Computed values

Compound; Symmetry; System; Functional; Remark; Result
amorphous phase of InGaZnO4 (270 K/ps quench); -; "Ga atom (bonded to 4 O; 2.28 Å from the defect) at interstitial H (charge -1; as H on metal; nearest metals Ga at 1.6 Å, Ga at 2.3 Å, In at 2.5 Å, Ga at 3.0 Å and Ga at 3.2 Å)"; HSE06 on r²SCAN geometries; "such values missed their lab check; a learned potential made the glass; usually not the lowest form at this charge"; ⁷¹Ga QCC (C_Q) 24.7 MHz
bare Mo(110); -; "reaction Mo(MeCp)(CO)2(NO) → Mo(MeCp)(CO)2(NO)* (between the inhibitors; Mo(MeCp)(CO)2(NO) = dicarbonyl(methylcyclopentadienyl)(nitrosyl)molybdenum) at a full inhibitor layer of (dimethylamino)trimethylsilane (bound by SiMe3(NMe2) → SiC5H14N* + ½ H2; 2.0 per nm²), 1.54 nm² cell"; rev-vdW-DF2//r²SCAN+rVV10; "not checked against measurements; the inhibitors move aside, over an unknown barrier"; reaction energy with the products still adsorbed, referenced to the separated reactants -5.08 eV
(101) surface of α-cristobalite SiO2 with a single-silanol density of 4.9 nm⁻²; -; "N atom (in C4H13HfN2O; bonded to 2 C and Hf; one of 2 alike) of the adsorbed product of the step O-Hf(C5H5)(NMe2)2* + H2O → O-Hf(NMe2)2(OH)* + CpH (earlier: HfCp(NMe2)3 binds at O-H and loses NMe2 as HNMe2), coverage 0.61 per nm²"; PBEsol ΔSCF on r²SCAN+rVV10 geometries; "not checked against measurements; the product may have lower forms"; N 1s BE shift with respect to N attached to 2 C and one Hf in the free CpHf(NMe2)3 molecule 0.58 eV
bare Ru(0001); -; "RuO4 adsorbed on a full inhibitor layer of ethanethiol (bound by EtSH → C2H5S* + ½ H2; 6.3 per nm²), 1.57 nm² cell"; r²SCAN+rVV10; "it binds more strongly between the inhibitors; the adsorbed precursor is ionized, so this holds only at about one per cell"; "minimum interatomic distance between O of the adsorbed molecule and H of the inhibitor layer 2.24 Å; height of the precursor Ru atom above the topmost heavy atom of the undisturbed layer 2.2 Å; net Bader charge of the adsorbed molecule -0.78 e"
the gas-phase reaction SnH3Br → SnH3 + Br; -; -; a collision-limit estimate on PBE0-D3(BJ); not checked against measurements; "maximum possible log10 k∞ at 200 °C, k∞ in s⁻¹ -20.2; maximum possible log10 k∞ at 300 °C, k∞ in s⁻¹ -13.8; maximum possible log10 k∞ at 400 °C, k∞ in s⁻¹ -9.4"
formation of one gas-phase Zn2Cl4 molecule from 2 formula units of solid ZnCl2; -; framework structure, space group Pna21, 4 formula units per primitive cell; r²SCAN+rVV10//rev-vdW-DF2; the same calculation in rev-vdW-DF2 missed its lab check on differences between like compounds; "vibrationless sublimation energy Δ_subE at 0 K 215.8 kJ/mol; enthalpy change on sublimation at 298 K 210.9 kJ/mol"
bare Cu(111); -; "Cl atom (bonded to 3 Cu of the surface; one of 3 alike) of reacted PCl3 (split into P (on Cu) and 3 × Cl (on Cu)), coverage 1.14 per nm²"; r²SCAN ΔSCF on r²SCAN+rVV10 geometries; "not checked against measurements; other products may be lower"; "Cl 2p3/2 XPS chemical shift referenced to Cl bonded to P in the free PCl3 molecule after addition of the adsorbate-free surface's work function -3.31 eV; Cl 2p3/2 CLS in the initial-state approximation, relative to Cl bonded to P in gas-phase PCl3, after addition of the adsorbate-free slab's work function -0.44 eV; electronic relaxation part of the work-function-corrected chlorine 2p3/2 XPS shift vs. Cl attached to P in PCl3 vapour (Φ of the adsorbate-free surface added) -2.87 eV"
CH3O(ads) → HCHO(ads) + H(ads) on Si-terminated tetragonal MoSi2(112); -; -; harmonic transition-state theory on RPBE//rev-vdW-DF2; -; "log10(k1/s⁻¹), forward step, T = 200 °C -5.7; log10(k1/s⁻¹), forward step, T = 300 °C -2.5; log10(k1/s⁻¹), forward step, T = 400 °C -0.3; 300 °C reverse rate constant per site at unit coverages, log10(k/s⁻¹) 2.1"
Co(CH3CH(CH2)NC(CH3)NCH(CH3)CH3)(iPr-amd) adsorbed on Co/Si-terminated CoSi(100); -; iPr-amd: N,N'-diisopropylacetamidinate; optB88-vdW//rev-vdW-DF2; the same calculation in rev-vdW-DF2 missed its lab check; formation energy (reference phases: Co(s), CH4(g), NH3(g), H2(g)) 10.55 eV
CCC* dissociation into C2* and C* on the Ru/Si-terminated (110) surface of CsCl-type RuSi; -; -; r²SCAN+rVV10//rev-vdW-DF2; "the same calculation in rev-vdW-DF2 missed its lab check; the barrier may be too low, as DFT didn't follow the whole path"; forward barrier Ea,fwd, referenced to the adsorbed reactant 1.90 eV
amorphous indium gallium zinc oxide with an atomic ratio of In:Ga:Zn = 4:1:1; -; O atom (bonded to 2 In and 2 Zn at 1.93 to 2.29 Å), defect-free, quenched sample 1; HSE06 on r²SCAN geometries; "such values missed their lab check; a learned potential made the glass"; nuclear quadrupole coupling constant C_Q of ¹⁷O -2.20 MHz
layered hexagonal GaN doped with 50 cat% Y, held flat; -; stress-free, one quasi-random Ga24Y24N48 cell; r2SCAN; not checked against measurements; ΔE vs. wurtzite (B4) 149.3 meV per formula unit
bare (100) face of TiN; -; "reaction NMe3 → C3H8N* + H* (by C-H scission, with the H going to the surface's N; NMe3 = trimethylamine), 1.16 nm² cell"; optB88-vdW//r²SCAN+rVV10; not checked against measurements; reaction energy with the products still adsorbed, referenced to the separated reactants 0.39 eV
cubic InP; F-43m; H interstitial defect (H_i), net spin 1 μB at charge 0 and 0 μB at charge -1, in a metastable form at charge 0; r2SCAN; "one charge is never the lowest (negative U); this method missed its lab check"; "acceptor ionization energy (-/0) 0.32 eV; Ec − ε(-/0) 0.71 eV"
m-HfO2; -; Si incorporated on the Hf sublattice adjacent to a Cu interstitial defect (Si_Hf–Cu_i), charge -1, C1 symmetry, local vibrational mode: the 2nd highest of 2, mainly a stretch of O-Si; RPBE at r²SCAN's lattice; "its lab check passed, but had no case like this; may lie within the host's longitudinal optical band"; harmonic wavenumber ν̃ 816 cm-1
breakdown of Al(C2H5)3F already adsorbed on Al/Ir-terminated IrAl(110) into Al(C2H5)2F* and C2H5*; -; -; harmonic transition-state theory on rev-vdW-DF2; this method missed its lab check on barriers; 300 °C reverse rate constant per site at unit coverages, log10(k/s⁻¹) 4.4